DFT results

Crystal & Symmetry & System & Theory & Calculated min. direct gap [eV] \\
\hline
Cs3Au2I & Immm & -3% uniaxial strain along [001], other dimensions held & MN12-SX & 2.866 \\
Na$_2$SrSiO$_4$ & I-42m & - & HSE06 & 6.121 \\
Ga$_2$AlP$_2$As & P3m1 & - & r²SCAN+D3(BJ) & 2.024 \\
Ca$_4$Ta$_2$O$_9$ & P6$_3$/m & - & r2SCAN & 5.203 \\